compound; case; functional; remark; result
a free-standing (111) film of 8 cation layers cut from polar orthorhombic (Pca21) ZrO2; polar axis c, with 4 H2O taken up on each face per 46 Å² cell; LDA on r2SCAN+rVV10 geometries; "not checked against measurements; includes the effect of the field from its faces' net charge"; "slab energy in excess of the bulk crystal and free H₂O at 0 K, divided by the total area of both surfaces -0.506 J/m2; ΔE vs. bulk m-phase (P21/c) and free H₂O at 0 K -50.3 meV per cation"
isolated slab with 3 metal-atom layers built from bulk P21/c Hf₀.₅Zr₀.₅O₂ in the (101) orientation; Hf and Zr alternating from plane to plane, clean and uncapped; PBEsol on r2SCAN+rVV10 geometries; "not checked against measurements; the film left that phase as it relaxed, and what it became depends on the search"; "slab energy in excess of the bulk crystal divided by the total area of both surfaces 1.189 J/m2; ΔE_tot w.r.t. the bulk P21/c phase 1018.3 meV per cation; absolute vacuum-level difference between the two surfaces 0.06 eV"
polar o-phase (Pca21) HfO₂ (111) film with 5 layers of metal ions and vacuum on both sides; top and bottom surfaces each with 1 adsorbed HF per 45 Å² cell, polar direction c; PBEsol on r2SCAN+rVV10 geometries; "not checked against measurements; includes the effect of the field from its faces' net charge"; "slab energy in excess of the bulk crystal and free HF at 0 K, divided by the total area of both surfaces 0.681 J/m2; ΔE vs. bulk m-phase (P21/c) and free HF at 0 K 251.0 meV per cation; mean HF uptake energy per molecule, relative to the adsorbate-free film (negative if downhill) -2.077 eV"
unsupported (001) thin film of brookite-phase TiO₂ with 2 cation layers; hkl relative to a 9.2 Å × 5.4 Å × 5.1 Å cell, unpassivated; LDA on r2SCAN+rVV10 geometries; "not checked against measurements; the film left that phase as it relaxed, and what it became depends on the search"; "slab energy in excess of the bulk crystal divided by the total area of both surfaces 0.915 J/m2; absolute vacuum-level difference between the two surfaces 0.00 eV"
isolated GaN(0001) slab of 4 cation planes built from the P6_3mc wurtzite phase; bare, faces named by its polarization as cut; one-shot HSE06 on r2SCAN+rVV10 orbitals and geometries; "not checked against measurements; the film left that phase as it relaxed, and what it became depends on the search"; "slab energy in excess of the bulk crystal divided by the total area of both surfaces 2.263 J/m2; energy above the bulk wurtzite phase (P63mc) 620.2 meV per cation"
free-standing (0001) film of 4 cation layers cut from hexagonal (P-3m1) La2O3; indexed with a = 3.9 Å, b = 3.9 Å, c = 6.1 Å, (2×2) slab, each surface with 5 adsorbed H₂O per 53 Å²; PBEsol on r2SCAN+rVV10 geometries; "not checked against measurements; the film left that phase as it relaxed, and what it became depends on the search; the phase may yet survive in DFT"; "slab energy in excess of the bulk crystal and free H₂O at 0 K, divided by the total area of both surfaces -0.993 J/m2; energy relative to the bulk hexagonal (P-3m1) phase and free H2O at 0 K -414.0 meV per cation"